## amorphous InGaZnO4 with a low mass density of 4.75 g cm⁻³, O atom (of a hydroxyl; neighbours Zn at 1.99 Å (which has 4 O), In at 2.12 Å (4 O), In at 2.54 Å (5 O); H at 0.968 Å; 0.97 Å from the defect) at an O vacancy holding two H (charge +2; as one H on metal and a hydroxyl; the missing O was bonded to 1 In and 3 Zn; nearest metals Zn at 1.9 Å, In at 1.9 Å, Zn at 2.0 Å, Zn at 3.1 Å and Zn at 3.2 Å)
r²SCAN results
remark: such values missed their lab check; a learned potential made the glass
¹⁷O NMR quadrupolar coupling parameter C_Q: -6.48 MHz
EFG asymmetry parameter η: 0.62